Simulation summary

Formula	Symmetry	System	Theory	Remark	Result
t-phase HfO2 (P42/nmc) with 12.5% In (cation-site basis) and 3.12% compensating O vacancies (O-site basis)	-	zero external stress, random alloy modelled by one Hf28In4O62 SQS	r²SCAN+rVV10	the tetragonal cell is distorted, and is tetragonal only on average; the cell is held, and may deform if free	effective polar phonon frequency 215 cm-1
Zn22Zr	Fd-3m	-	optB88-vdW//rev-vdW-DF2	not checked against measurements	harmonic free energy of formation at 200 °C -0.058 eV/atom; harmonic free energy of formation at 300 °C -0.058 eV/atom; harmonic free energy of formation at 400 °C -0.057 eV/atom
t-HfO2 (110) slab in vacuum (P42/nmc, 6 cation layers)	-	indexing cell 3.6 Å × 3.6 Å × 5.2 Å, NH3 uptake of 2 per 26 Å² per side	r²SCAN on r²SCAN+rVV10 geometries	not checked against measurements; the film left that phase as it relaxed, and what it became depends on the search; the phase may yet survive in DFT; sensitive to the arrangement of H	magnitude of the difference between its faces' vacuum levels 0.00 eV
the aqueous conversion of [MnF2(H2O)4] (octahedral, sextet) to [MnF2(H2O)3] (trigonal bipyramidal, sextet)	-	balanced by liquid water	r²SCAN-D4/SMD//B3LYP-D4 with no outer waters	not checked against measurements	standard Gibbs energy change at 25 °C -0.6 kJ/mol
single gas-phase pair of neutral Cr and Zr atoms	-	pair energy minus the sum of the isolated-atom energies, lowest state found	scalar-relativistic LDA	not checked against measurements	interaction energy (0.25 Å apart) 9875.4 eV; interaction energy (0.3 Å apart) 6562.9 eV; interaction energy (0.35 Å apart) 4376.0 eV; interaction energy (0.4 Å apart) 3022.3 eV; interaction energy (0.45 Å apart) 2167.6 eV; interaction energy (0.5 Å apart) 1588.7 eV
initially bare bixbyite In2O3(111) surface at an adsorbed HBr coverage of 10.1 nm⁻²	-	surface unit cell of 1.78 nm²	r²SCAN+rVV10	a rebuilt layer, which a real surface needn't reach; from a provisional projection	mean ICOHP of the intact back bonds to In before the modification (lifted surface O bonded to 1 H of the added atoms) -3.15 eV; mean ICOHP of the intact back bonds to In after the modification (lifted surface O bonded to 1 H of the added atoms) -3.82 eV
reaction Co(Me-amd)2(g) + 2 SiH3N(CH3)2(g) → CoSi2(s) + HMe-amd(g) + CH3NCNCH3(g) + 2 HN(CH3)2(g) + 1/2 C2H4(g) + 2 H2(g)	-	HMe-amd: N,N'-dimethylacetamidine, Me-amd: N,N'-dimethylacetamidinate	ωB97M(2) with measured sublimation enthalpies and rev-vdW-DF2's formation energy of the solid	the same calculation in ωB97M-V missed its lab check	reaction enthalpy at 298 K -0.35 eV
the gas-phase dissociation Mg(OH)(OEt) → Mg(OH) + OEt	-	-	CCSD(T)//ωB97X-D3(BJ)	not checked against measurements; a structure keeps a stray imaginary mode	bond dissociation energy at 0 K 4.16 eV
β-N4Si3	P63/m	P(N) defect, charge +1, spin 1/2, on the N site with 3 Si at a mean 1.73 Å, about C3h symmetry, nucleus: P with 3 Si at 2.12 to 2.13 Å, part of the defect and with the most spin	hybrid DFT (HSE06)	this charge is never the stable one; the isotropic part lacks core polarization	principal ³¹P hyperfine value (smallest in size) -5.80 MHz; principal ³¹P hyperfine value (middle in size) -5.80 MHz; principal ³¹P hyperfine value (largest in size) 786 MHz
short-circuited capacitor of tetragonal P4mm BaTiO3(001) with Ni-terminated NiAl(001) electrodes	-	16 cation planes thick, ending in TiO2 below and BaO above, CsCl-type NiAl strained to fit the film, abrupt single-domain model, polarized toward the top interface, reached by spontaneous reversal from the opposite polarity	PBEsol on r²SCAN+rVV10 geometries	the same calculation in HSE06 missed its lab check; a band edge is near the Fermi level in r2SCAN+rVV10, so carriers may spill into the film	electron barrier (interface that the polarization points away from) 0.20 eV; electron barrier (interface that the polarization points toward) 0.14 eV; hole barrier (interface that the polarization points away from) 1.62 eV; hole barrier (interface that the polarization points toward) 1.69 eV
zinc-blende GaAs	F-43m	Ga on As's site, charge -1, spin 1/2, about C3v symmetry, nucleus: Ga with 4 Ga at 2.38 to 2.55 Å, part of the defect and with the most spin	PBEsol on HSE06 geometries	-	net spin on the atom (in its Voronoi cell) 0.182 electrons
HCl-covered hydroxylated anatase TiO2(001) (terminal OH density 4.7 nm⁻², HCl coverage 6.2 nm⁻²)	-	removal of one surface atom as H2O(g), surface unit cell of 1.28 nm²	rev-vdW-DF2//r²SCAN+rVV10	not checked against measurements; an upper bound	removal energy (at the easiest site found, with any ligands taken from the surface) 0.63 eV
splitting of surface-bound Si2Cl6 into 2 surface-bound SiCl3 fragments on silicon-terminated NiSi2(111)	-	-	rev-vdW-DF2	this method missed its lab check; a lower path, on which other bonds change too, may exist; only an estimate, as no saddle converged	activation barrier from the adsorbed reactant 1.03 eV; energy of the transition state relative to the gas-phase reactant 0.54 eV
borophosphosilicate glass (BPSG) with 3 B and 2 P atoms per 14 Si atoms (Si28B6P4O75 cell)	-	reaction B-O + HCl → B-Cl + H-O of one molecule with one B-O bond, one reaction site chosen for a low transition state: 1.37 Å bond, attacked B 3-fold coordinated by O, leaving O linked to 1 B and 1 Si at 127° from the bond	r²SCAN+rVV10	this method missed its lab check on reaction energies; the glass is a bond-switching model; the attacked bond doesn't fully break	reaction energy (from the free gas and the empty glass, negative if favourable) 0.04 eV
Ge3PdSr	I4mm	r2SCAN-relaxed structure	hybrid DFT (HSE06)	-	product ρλ of resistivity and mean free path (constant mean free path, along a) 13.5 ×10⁻¹⁶ Ω m²; product ρλ of resistivity and mean free path (constant mean free path, along c) 21.3 ×10⁻¹⁶ Ω m²; product ρλ of resistivity and mean free path (constant mean free path, from the conductivity's mean over directions) 15.4 ×10⁻¹⁶ Ω m²
gas-phase elimination of an atomic oxygen anion from CoOBr2⁻ to leave CoBr2	-	-	ωB97M-V//ωB97X-D3(BJ)	not checked against measurements; unsure, as CCSD(T) disagrees; the double hybrid and the other functionals disagree	dissociation energy at 0 K 4.64 eV
reaction Ti(N(CH3)2)3Cp(g) + 2 SiH3N(CH3)2(g) → TiSi2(s) + 5 CH3NCH2(g) + 5/2 C2H4(g) + 3 H2(g)	-	-	ωB97M(2) with measured sublimation enthalpies and rev-vdW-DF2's formation energy of the solid	the same calculation in ωB97M-V missed its lab check	reaction enthalpy at 298 K 6.15 eV
bare GaN(10-10) with an in-plane strain of −3.0%	-	neutral O atom on N's site, surface cell area 1.24 nm²	r²SCAN+rVV10	the dopant has lost some of that site's bonds; the reference has a trapped carrier, so it depends on that one's depth	Bader charge of the O atom (in the third atomic layer) -1.35 e
H_i near the Si3N4/GaN interfaces (polar faces of GaN)	-	within amorphous Si3N4, 0.9 Å from interface 2, where it meets the (000-1) nitrogen face of GaN, attached to 1 N at charge +1 versus 1 Si at charge -1	HISS	one site in one model; the same calculation in HSE06 missed its lab check	transition level above valence band of GaN (+1/-1) 3.47 eV
Ir	Fm-3m	Si on Ir's site at the coherent twin boundary on (111)	DFT (r2SCAN)	-	Bader charge of Si (on the site nearest the fault plane) 0.98 e; distance from Si to its nearest atom (on the site nearest the fault plane) 2.692 Å; Bader charge of Si (far from the fault) 1.00 e; distance from Si to its nearest atom (far from the fault) 2.69 Å; relaxation volume (far from the fault) -1.8 Å³
atomic Cl on the Ru(0001) surface	-	1.7 Cl atoms/nm², most stable site	r²SCAN+rVV10 on rescaled rev-vdW-DF2 geometries	the same calculation in rev-vdW-DF2 missed its lab check on pure metals	adsorption energy (Cl taken from gaseous HCl minus ½ H2, negative if exothermic) -1.79 eV
In-Ga-Zn oxide (amorphous, 1:3:2 metal atomic ratio)	-	O atom (bonded to 3 Ga and 1 Zn; 3.50 Å from the defect) at interstitial H (charge -1; as H on metal; nearest metals In at 1.8 Å, Ga at 2.7 Å, Ga at 2.7 Å, Zn at 2.8 Å and Zn at 2.9 Å)	DFT (r2SCAN)	not checked against measurements; a learned potential made the glass; usually not the lowest form at this charge; without the cell's charged background, about 0.2 eV higher per unit of positive charge; with the core hole its sign may differ	initial-state O 1s binding-energy shift (relative to its element's mean in the defect-free film) -0.26 eV; initial-state O 1s binding-energy shift (relative to the same atom without the defect) -0.03 eV
gas-phase dissociative ionization e⁻ + GeMe2(OMe) → GeMe(OMe)⁺ + CH3 + 2 e⁻	-	-	r²SCAN-D4//ωB97X-D3(BJ)	not checked against measurements	thermochemical threshold energy at 0 K 9.58 eV
MgRu2Sc3	P4/mmm	-	hybrid DFT (HSE06)	not checked against measurements	product ρλ of resistivity and mean free path (constant mean free path, along a) 13.0 ×10⁻¹⁶ Ω m²; product ρλ of resistivity and mean free path (constant mean free path, along c) 11.5 ×10⁻¹⁶ Ω m²; product ρλ of resistivity and mean free path (constant mean free path, averaged over directions) 12.5 ×10⁻¹⁶ Ω m²
initially bare Si0.5Ge0.5(100), with buckled dimers (p(2×2)), after adsorbing 6.5 HCl per nm²	-	removal of one surface atom as GeH(g), surface unit cell of 1.23 nm²	r²SCAN+rVV10	not checked against measurements; a rebuilt layer, which a real surface needn't reach; an upper bound; one random arrangement of the alloy	removal energy (at the easiest site found, with any ligands taken from the surface) 4.79 eV
4H-SiC (P63mc) with P on 1.56% of the Si sites (7.6×10²⁰ cm⁻³)	-	periodic array of neutral dopants, site beside 4 C (quasi-cubic), at the undoped r2SCAN lattice, site symmetry 3m, no spin-orbit coupling	DFT (r2SCAN)	not checked against measurements; another form is close in energy, and other methods may prefer it	band velocity relative to the undoped band's (corrected for the array's band folding, at the Fermi surface) 0.95; spectral weight kept by the unfolded band (at the Fermi surface) 97 %; share of the band on P (at the Fermi surface) 4.4 %; share of the band on the replaced atom before doping (at the Fermi surface) 0.9 %
TlMo6S8	R-3	r2SCAN structure	HSE06 + Boltzmann transport with a constant mean free path	the same calculation in r2SCAN missed its lab check	ordinary weak-field Hall coefficient at 295 K (negative if electron-like) (field along a) -9.57 ×10⁻¹⁰ m³/C; ordinary weak-field Hall coefficient at 295 K (negative if electron-like) (field along c) -5.55 ×10⁻¹⁰ m³/C; ordinary weak-field Hall coefficient at 295 K (negative if electron-like) (averaged over directions) -8.23 ×10⁻¹⁰ m³/C
a-SiO2 functionalized with OH at 4.1 groups/nm²	-	C atom (in a molecule with no bond to the surface; bonded to 3 H and Si; one of 3 alike) of intact adsorbed SiMe3Cl, coverage 0.69 × 10¹⁴ cm⁻²	r²SCAN ΔSCF on r²SCAN+rVV10 geometries	not checked against measurements; one small patch, and a learned potential made the glass; the surface is metastable, as it has a lower form	core-level C 1s binding-energy shift (relative to C bonded to 3 H and Si in gaseous SiMe3Cl) -0.66 eV; initial-state part of the C 1s shift (relative to C bonded to 3 H and Si in gaseous SiMe3Cl) 0.25 eV; final-state (screening) part of the C 1s shift (relative to C bonded to 3 H and Si in gaseous SiMe3Cl) -0.91 eV
monolayer GaTe in the GaSe structure on polar monolayer α-In2Se3	-	1×1 on 1×1 cells, the polar layer strained to fit, the polar layer's dipole away from GaSe-type GaTe, which lies on its sixfold side	HSE06 on r²SCAN+rVV10 geometries	not checked against measurements	valence band offset (GaSe-type GaTe's edge minus the polar layer's) 1.233 eV; valence band edge of GaSe-type GaTe relative to the vacuum below the polar layer -4.471 eV; conduction band offset (GaSe-type GaTe's edge minus the polar layer's) 1.690 eV; conduction band edge of GaSe-type GaTe relative to the vacuum below the polar layer -2.303 eV
In-Ga-Zn oxide (amorphous, 1:3:6 metal atomic ratio)	-	Ga atom (neighbours O at 1.84, 1.90 and 1.91 Å; H at 1.56 Å; nearest metal Zn at 2.91 Å; 1.56 Å from the defect) at an O vacancy holding one H (charge +1; as H on metal; the missing O was bonded to 1 In, 1 Ga and 1 Zn; nearest metals Ga at 2.0 Å, Zn at 2.3 Å, In at 2.7 Å, Zn at 3.3 Å and Zn at 3.5 Å)	HSE06 ΔSCF on r²SCAN geometries	not checked against measurements; a learned potential made the glass; includes a lasting rearrangement of the glass; without the cell's charged background, about 0.2 eV higher per unit of positive charge	core-level Ga 2p binding-energy shift (relative to its element's mean in the defect-free film) 0.19 eV
Y-doped rutile TiO2 with 2 Y replacing Ti and 1 O vacancy per 8 formula units	-	lowest-energy arrangement considered, (101) film with in-plane lattice parameters fixed to those of IrO2, SG P1, axes as in ideal rutile	r²SCAN+rVV10	not checked against measurements; the rutile cell is partly reconstructed	lattice constant a 4.662 Å; lattice constant b 4.482 Å; lattice constant c 3.218 Å; volume per formula unit 33.28 Å³; largest deviation of a cell angle from 90° 7.1 degrees
hexagonal La2O3	P-3m1	Mo on La's site	DD-RSH-CAM	less sure for a partly filled d or f shell; r2SCAN misplaces the host's 4f levels; the host's gap may be too wide	transition level above valence band (+3/+2) 2.86 eV; transition level below conduction band (+3/+2) 3.43 eV; transition level above valence band (+2/+1) 3.81 eV; transition level below conduction band (+2/+1) 2.47 eV; transition level above valence band (+1/-1) 4.30 eV; transition level below conduction band (+1/-1) 1.98 eV